inward diffusion of H at the ferromagnetic Co(0001) surface, the most weakly bound atom of an adsorbed layer of 10.5 H atoms/nm² (5 per cell), with the others left on the surface, from its most stable site on the surface to that up to 2.15 Å deep, no tunneling by r2SCAN+rVV10 + harmonic transition-state theory on rescaled rev-vdW-DF2 geometries and vibrations (remark: not checked against measurements) -> log₁₀ rate constant (s⁻¹) at 200 °C 3.7, log₁₀ rate constant (s⁻¹) at 300 °C 5.3, log₁₀ rate constant (s⁻¹) at 400 °C 6.5
amorphous Zr2Al2O7 network, reaction Zr-O + NH3 → Zr-NH2 + H-O of one molecule with one Zr-O bond, one 2.03 Å Zr–O bond picked for a low transition state and a low product, attacked Zr bonded to 7 O, leaving O bonded to 1 Al and 2 Zr at 104° and 129° to the bond by transition-state theory on r2SCAN+rVV10 (remark: not checked against measurements; a learned potential made the glass; other bonds change too; may be several orders of magnitude too high; the search is unsure in glasses with a metal; includes the molecule's move from another atom, where it may react more easily; the attacked bond doesn't fully break; no tunnelling or back reaction) -> log10 of the rate constant in s⁻¹ from the pre-reaction complex at 25 °C -8.9
outward migration of B at the Si-terminated (021) surface of C49-TiSi2, axes a < c < b, 1.2 B atoms/nm², from its most stable site 2.37 to 4.73 Å deep to that up to 2.37 Å deep by BEEF-vdW + harmonic transition-state theory on rescaled rev-vdW-DF2 geometries and vibrations (remark: not checked against measurements; the real surface would probably be partly covered by its own adatoms; a host atom moved far off its site; the saddle leads to a state with a displaced host atom) -> log₁₀ rate constant (s⁻¹) at 200 °C 0.2, log₁₀ rate constant (s⁻¹) at 300 °C 2.5, log₁₀ rate constant (s⁻¹) at 400 °C 4.0
amorphous TiO2 network, reaction Ti-O + H2S → Ti-SH + H-O of one molecule with one Ti-O bond, at a typical 1.96 Å bond making Ti–O–Ti angles of 99° and 102°, target Ti bonded to 6 O, leaving O to 3 Ti by transition-state theory on r2SCAN+rVV10 (remark: not checked against measurements; a learned potential made the glass; other bonds change too; may be several orders of magnitude too high; the search is unsure in glasses with a metal; the attacked bond doesn't fully break; no tunnelling or back reaction) -> log10 of the rate constant in s⁻¹ from the pre-reaction complex at 25 °C 1.2, decadic logarithm of the rate in s⁻¹, normalised per bond, with the dissolved molecules in equilibrium with 1 bar of gas at 25 °C -52.4